| Compound | Space group | Case | Functional | Remark | Result |
|---|---|---|---|---|---|
| trigonal Mo2PtS6 | P-3m1 | - | MACE-MPA-0 (machine-learned potential) | doubtful: it includes the strain energy of another functional's geometry | heat of formation -0.43 eV per atom |
| L10 MnNi | P4/mmm | at the lattice parameters of RuMn | DFT (PBEsol) | - | density of states N(E) averaged over approximately E_F ± 0.4 eV 1.107 states/eV per atom; G_H 73.10 GPa; modulus of elasticity (Hill average) 175.2 GPa; maximum spin magnetic moment on a single atom 3.196 Bohr magnetons; Poisson's ratio (Voigt–Reuss–Hill average) 0.199; longitudinal wave velocity of the polycrystalline aggregate 5.018 km/s |
| tetragonal Al4Co2RhRu | I4/mmm | - | BEEF-vdW | - | bulk modulus 185 GPa |
| tetragonal Cu5Ni4 | I4/mmm | - | DFT (PBEsol) | - | volume 10.8 Å3/atom |
| cubic barium aluminum niobate | Fm-3m | -1% (111) biaxial strain | SevenNet-l3i5+D3(BJ) (machine-learned potential) | - | volume 12.7 Å3/atom |
| rhombohedral CuSTeY | R-3m | - | r2SCAN+rVV10 | - | volumetric mass density 5.338 g/cc; mean distance to the closest neighbouring atom 2.590 Å; lattice parameter a 4.389 Å; lattice constant c 34.92 Å; avg. NN distance at the Cu site (4 neighbors) 2.578 Å |
| monoclinic C6HI2N3O6 | C2 | 1.5 GPa | TASK | - | calculated minimum direct band gap 2.308 eV |
| trigonal BaF6Mn2 | P-31m | - | MACE-MPA-0 (machine-learned potential) | - | volume 17.7 Å3/atom |
| In3Al4AsBi6 | R3m | +0.8% uniaxial strain along [0001] | r2SCAN meta-GGA | - | lattice parameter a 4.544 Å; lattice constant c 78.82 Å; volumetric mass density 6.296 g/cc; mean distance to the closest neighbouring atom 2.764 Å; minimum distance from Al to its nearest neighbors 2.759 Å; longest Al bond length in the first coordination shell 2.776 Å |
| orthorhombic CdCu2SiTe4 | Ama2 | under +4.5% shear between [100] and [010] | HSE06 hybrid DFT | - | calculated VBM–CBM gap 1.22 eV |
| orthorhombic Ni2Sc2Zn | Immm | -2.25% (010) biaxial strain | PBEsol+DMFT | - | largest persistent d-electron local moment in the paramagnet 0.033 Bohr magnetons; maximum equal-time d-shell moment 0.984 Bohr magnetons; quasiparticle mass enhancement 1.083 |
| VNi3 | P63/mmc | on the lattice of VCu3 | DFT (PBEsol) | - | calculated VBM–CBM gap 0.00 eV |
| tetragonal AgAuSc | P4/mmm | - | LAK | - | volume 19.6 Å3/atom |
| trigonal Mg2S3Ta | P-3m1 | - | DFT (PBEsol) | - | elastic modulus C33 161.6 GPa; elastic modulus C44 76.40 GPa; Poisson's ratio (Voigt–Reuss–Hill average) 0.275; longitudinal wave velocity of the polycrystalline aggregate 5.759 km/s; v_t (polycrystal) 3.206 km/s; Debye characteristic temperature from elastic data 419.1 K |
| tetragonal CoFe2Ni9 | P4/mmm | - | DFT (PBEsol) | - | heat of formation -0.04 eV per atom |
| Cu2CdGeS2Te2 | Ama2 | - | DFT (PBEsol) | - | density of states N(E) averaged over approximately E_F ± 0.4 eV 0.161 states/eV per atom; energy relative to the Fmm2 ordering 24.05 meV/atom |
| tetragonal MnSbSr | P4/nmm | 4.5 GPa | DFT (PBEsol) | - | v_t (polycrystal) 2.035 km/s; Debye characteristic temperature from elastic data 236.7 K |
| B5SbAs4 | R3m | - | HSE06 hybrid DFT | - | calculated minimum direct band gap 2.475 eV; harmonic mean of the directional hole effective masses 0.272 m_e |
| trigonal PbS3Sn2 | P-3m1 | - | PET-OMat-S (machine-learned potential) | - | lowest q = 0 optical phonon frequency ν_opt (minus sign if imaginary) -30.02 cm-1 |
| tetragonal CuN2P | I-42d | +2.4% (001) biaxial strain, out-of-plane dimension fixed | HSE06 hybrid DFT | - | energy at which optical absorption first reaches 10 per micrometre 4.750 eV; reflectance at 589 nm 14.60 %; index of refraction at 589 nm 2.237; Im(ñ) at 589 nm 0.000; index of refraction at 193 nm 2.541; Im(ñ) at 193 nm 0.828 |
| tetragonal CoGeRh2 | I4/mmm | - | PET-OMat-S (machine-learned potential) | - | G_H 59.44 GPa; modulus of elasticity (Hill average) 160.7 GPa; elastic modulus C11 223.0 GPa; elastic modulus C12 135.2 GPa; elastic modulus C13 174.4 GPa; elastic modulus C33 234.5 GPa |
| rhombohedral CoCuLu2O6 | R-3 | - | PET-OMat-S (machine-learned potential) | - | bulk modulus 120 GPa |
| cubic Ag7O12Pr | Im-3 | - | r2SCAN meta-GGA | - | density of states N(E) averaged over approximately E_F ± 0.4 eV 0.311 states/eV per atom |
| tetragonal FePt2Zn | P4/mmm | -1.2% (001) biaxial strain | DFT (PBEsol) | - | volume 13.6 Å3/atom |